Computed values

According to r2SCAN+SOC, p-type carriers in Heusler alloy Ru₂TiGe (remark: The undoped crystal's own electrons and holes change the coefficient by 10 μV/K or more up to 10¹⁹ per cm³ at 300 K, up to 10¹⁹ at 600 K and up to 10²⁰ at 900 K, and the second set's often at heavier doping and lower temperature too. Those values hang on the gap, and on giving electrons and holes the same relaxation time. HSE06 gives these bands a gap of 0.69 eV) has a S at carrier concentration 1e+18 cm⁻³ and T = 600 K of 79 μV K⁻¹, a S at carrier concentration 1e+19 cm⁻³ and T = 600 K of 107 μV K⁻¹ and a S at carrier concentration 1e+20 cm⁻³ and T = 600 K of 112 μV K⁻¹.